We ran LAK on r2SCAN geometries on a Ga atom (bonded to 5 O; 3.08 Å from the defect) at an O vacancy (charge 0; the missing O was bonded to 3 In and 1 Zn; nearest metals In at 1.4 Å, In at 2.0 Å, In at 2.7 Å, Zn at 2.7 Å and Ga at 3.1 Å) in a-InGaZnO4 model prepared by cooling at 3 K/ps (remark: such values missed their lab check; a learned potential made the glass; it may ionize in a larger cell) and found that its NQCC C_Q for Ga-71 is 21.1 MHz.
We ran LAK on r2SCAN geometries on a Ga atom (bonded to 4 O; 3.60 Å from the defect) at interstitial H (charge -1; as H on metal; nearest metals In at 1.7 Å, In at 2.0 Å, Ga at 3.2 Å, Ga at 3.5 Å and In at 3.5 Å) in indium gallium oxide (amorphous, 1 In per 1 Ga) (remark: such values missed their lab check; a learned potential made the glass; usually not the lowest form at this charge; includes a lasting rearrangement of the glass) and found that its NQCC C_Q for Ga-71 is 20.2 MHz.
We ran LAK on r2SCAN geometries on a Ga atom (bonded to 4 O; 3.84 Å from the defect) at an O vacancy holding one H (charge -1; as H on metal; the missing O was bonded to 3 Ga; nearest metals Ga at 1.1 Å, Ga at 1.6 Å, Ga at 2.5 Å, Ga at 3.1 Å and Ga at 3.4 Å) in amorphous Ga2O3 (remark: such values missed their lab check; a learned potential made the glass; metals trap two of the electrons, and in HSE06 such forms are almost never as stable as charge +1) and found that its NQCC C_Q for Ga-71 is -11.8 MHz.
We ran DFT-r2SCAN on a Ga atom (bonded to 5 O; 3.75 Å from the defect) at interstitial H (charge -1; as a hydroxyl; nearest metals Ga at 2.5 Å, Zn at 2.5 Å, Ga at 2.6 Å, In at 3.0 Å and Zn at 3.4 Å) in amorphous InGaZnO_x (In/Ga/Zn molar ratio 1/3/2) (remark: such values missed their lab check; a learned potential made the glass; metals trap two of the electrons, and in HSE06 such forms are almost never as stable as charge +1) and found that its NQCC C_Q for Ga-71 is 15.7 MHz and its electric-field-gradient (EFG) asymmetry η is 0.52.
When a Ga atom (bonded to 4 O; 3.17 Å from the defect) at interstitial H (charge -1; as a hydroxyl; nearest metals Ga at 2.3 Å, Zn at 2.3 Å, In at 2.6 Å, Ga at 2.8 Å and Ga at 3.0 Å) in amorphous InGaZnO_x (In/Ga/Zn molar ratio 1/2/1) is calculated with HSE06 on r2SCAN geometries (remark: such values missed their lab check; a learned potential made the glass; it may ionize in a larger cell; metals trap two of the electrons, and in HSE06 such forms are almost never as stable as charge +1), the NQCC C_Q for Ga-71 is 15.2 MHz.
We ran HSE06 on r2SCAN geometries on a Ga atom (bonded to 5 O; 2.59 Å from the defect) at interstitial H (charge +1; as a hydroxyl; nearest metals Zn at 2.4 Å, Ga at 2.6 Å, Ga at 2.6 Å, Zn at 2.8 Å and Zn at 2.8 Å) in gallium zinc oxide (amorphous, 5 Ga per 1 Zn) (remark: such values missed their lab check; a learned potential made the glass) and found that its NQCC C_Q for Ga-71 is -16.9 MHz.
We ran HSE06 on r2SCAN geometries on a Ga atom (bonded to 4 O; 3.60 Å from the defect) at interstitial H (charge -1; as a hydroxyl; nearest metals Ga at 2.5 Å, Ga at 2.5 Å, Zn at 2.6 Å, Zn at 2.7 Å and Ga at 3.1 Å) in gallium zinc oxide (amorphous, 2 Ga per 1 Zn) (remark: such values missed their lab check; a learned potential made the glass; metals trap two of the electrons, and in HSE06 such forms are almost never as stable as charge +1; includes a lasting rearrangement of the glass; the sign means little, as η is near 1) and found that its NQCC C_Q for Ga-71 is -6.4 MHz.
When a Ga atom (neighbours O at 1.81, 1.83, 1.85 and 1.88 Å; nearest metal In at 3.20 Å; 3.94 Å from the defect) at an O vacancy (charge +2; the missing O was bonded to 3 In and 1 Ga; nearest metals Ga at 2.1 Å, In at 2.4 Å, In at 2.6 Å, Ga at 3.2 Å and In at 3.3 Å) in indium gallium oxide (amorphous, 2 In per 1 Ga) is calculated with HSE06 on r2SCAN geometries (remark: such values missed their lab check; a learned potential made the glass), the NQCC C_Q for Ga-71 is -11.5 MHz and the electric-field-gradient (EFG) asymmetry η is 0.50.